Computed values

Calculations on tetragonal MgAgBi (P4/nmm, #129) with HSE06 yield a theoretical energy band gap of 0.00 eV. With HSE06, we obtain for rhombohedral HfMoGe2 (R-3m, #166) a theoretical energy band gap of 0.00 eV. Calculations on trigonal SrMg2P2 (P-3m1, #164) with r2SCAN yield a theoretical energy band gap of 1.80 eV. Calculations on rhombohedral VW4 (R-3m, #166) with HSEsol+SOC yield a theoretical energy band gap of 0.00 eV. With r2SCAN+D3(BJ), we obtain for orthorhombic ordered CdSe0.75Te0.25 (Pmm2, #25) a theoretical energy band gap of 0.89 eV. With PBEsol+D3(BJ), we obtain for tetragonal MgTl2Se4 (P-42m, #111) (lattice parameters set to MgIn2Se4 values) a theoretical energy band gap of 0.32 eV. With r2SCANh, we obtain for rhombohedral ordered Mg0.2Hg0.2Zn0.6Se (R3m, #160) a theoretical energy band gap of 1.36 eV. With optB88-vdW, we obtain for hexagonal PtIr2Cu3 (P-6m2, #187) a theoretical energy band gap of 0.00 eV. With r2SCAN+SOC, we obtain for hexagonal AgLaSn (P63/mmc, #194) (lattice parameters set to MgLaSn values) a theoretical energy band gap of 0.00 eV. Calculations on tetragonal KCl2F (P4/mmm, #123) with r2SCAN yield a theoretical energy band gap of 2.55 eV. Calculations on orthorhombic Sr2IrPtIn4 (Amm2, #38) with LDA yield a theoretical energy band gap of 0.00 eV. Calculations on tetragonal ordered Rb1.5K0.5Po (P-4m2, #115) with HSE06 yield a theoretical energy band gap of 2.14 eV. Calculations on trigonal Co5IrNi3 (P31m, #157) with PBEsol+SOC yield a theoretical energy band gap of 0.00 eV. With HSE06, we obtain for tetragonal MoZn2Al (P4/mmm, #123) (strained +4.5% in shear between [100] and [001]) a theoretical energy band gap of 0.00 eV. Calculations on Ta3MoN2 (P3m1) with HSEsol+SOC yield a theoretical energy band gap of 0.00 eV. Calculations on monoclinic ordered In0.25Ga0.25Al0.5Sb0.75As0.25 (Cm, #8) with HSE06 yield a theoretical energy band gap of 0.57 eV. Calculations on tetragonal ordered Sn0.5Si0.5O2 (I-4, #82) (under biaxial strain of +3% in the (001) plane) with DD-r2SCANH yield a theoretical energy band gap of 7.83 eV. Calculations on orthorhombic PbLaKSeTe2 (Cmcm, #63) (lattice parameters set to PbLaAgSeTe2 values) with HSE06 yield a theoretical energy band gap of 0.97 eV. With HSE06, we obtain for monoclinic ordered SrMgAg2Al0.5In1.5 (Cm, #8) a theoretical energy band gap of 0.00 eV. With HISS, we obtain for WSTe (R3m) (+2% biaxial strain in the (0001) plane) a theoretical energy band gap of 0.62 eV. With revM11, we obtain for InAl5As3Bi3 (P3m1) a theoretical energy band gap of 4.10 eV. With HSE06, we obtain for K2MgI4 (I4/mmm) a theoretical energy band gap of 3.42 eV. With r2SCANh, we obtain for cubic Rb2NaAlH6 (Fm-3m, #225) a theoretical energy band gap of 3.48 eV. Calculations on tetragonal BaSr2GaO (P4/mmm, #123) with revTPSS yield a theoretical energy band gap of 0.00 eV.